According to r2SCAN, t-LaNbO4 has a me* in the ab plane of 2.5 m_e and a conduction-band effective mass along c of 20 m_e.

At the r2SCAN level, LaYMg2Ag4 in R-3m, no. 166 shows a plasma energy ħω_p of 4.54 eV, a Fermi-surface rms average of vF of 4.82 ×10⁵ m/s, a resistivity–mean free path product (ρλ) of 12.6 ×10⁻¹⁶ Ω m², a lowest plasma frequency ωp of 3.81 eV, a ħω_p (max) of 4.87 eV and a figure of merit ρλ along the optimal transport axis of 11.4 ×10⁻¹⁶ Ω m².

At the HSE06 level, ZnGaAlSe4 in I-4, no. 82 shows a theoretical minimum direct band gap of 3.00 eV, a theoretical electronic band gap Eg with SOC included of 2.86 eV and a theoretical lowest direct energy gap with spin–orbit effects of 2.86 eV.

At the r2SCAN+rVV10 level, Sn6TeSe2S3 in C2/m shows a product of resistivity and electron mean free path along the least favourable axis of 480 ×10⁻¹⁶ Ω m².

According to r2SCAN+U+rVV10, Tl3TiBr6 in P2_1/c, no. 14 has a Tl 6s orbital occupancy per atom of 1.9, a DOS-weighted average of E − E_VBM over occupied Tl 6s states of -4.05 eV, a Tl 6p orbital occupancy per atom of 0.8, a Ti 3d orbital occupancy per atom of 2.4, a DOS-weighted average of E − E_VBM over occupied Ti 3d states of -2.10 eV and a Br 4p orbital occupancy per atom of 5.4.

At the HSE06 level, K2CeYTe4 in P2/m, no. 10 shows a theoretical minimum direct band gap of 2.08 eV.

At the r2SCAN+U level, Sc6PuO12 in R-3, no. 148 shows a formation energy of -3.65 eV/atom.

According to r2SCAN, Rb3Hg2ZnF9 in P-3m1, no. 164 has an average atomic basin volume of rubidium from Bader analysis of 25.2 Å³, an average atomic basin volume of mercury from Bader analysis of 17.3 Å³, an average atomic basin volume of zinc from Bader analysis of 8.4 Å³ and an average atomic basin volume of fluorine from Bader analysis of 14.9 Å³.

At the r2SCAN+rVV10 level, ordered Sr0.5Ca0.5SnS2 in P2/m, no. 10 shows an electron effective mass for density of states calculations of 0.35 m_e, a conduction-band effective DOS at 300 K of 5.3e+18 cm⁻³, an energy separation between the two lowest conduction bands of 0.64 eV, an effective hole mass of 0.37 m_e, a mh* (DOS) of 0.35 m_e and a valence band effective density of states Nv at 300 K of 5.2e+18 cm⁻³.

At the r2SCAN level, W2Mo in P-3m1, no. 164 shows an imaginary part of the dielectric constant due to interband transitions at 3 eV of 23 and an imaginary part of the dielectric constant due to interband transitions at 5 eV of 26.

At the r2SCAN+rVV10 level, La5PtTe4 in I4/mmm, no. 139 shows a bulk modulus of 60 GPa.

At the r2SCAN level, WNi4Pt4 in I4/mmm, no. 139 shows a net spin moment of 0.23 μB per atom.